{"formula": "an As vacancy near the interface of HfO2 on Ga-terminated GaAs(001)", "case": "1.8 Å into the GaAs from interface 1, the upper cation-terminated (001) face of GaAs against HfO2, at a site bonded to 4 Ga", "xc": "HSE", "remark": "one site in one model; shallow levels aren't counted; the defect moves or rebonds away from this site", "stable charge with the Fermi level at the VBM of GaAs [e]": 3, "stable charge with the Fermi level at the CBM of GaAs [e]": -3}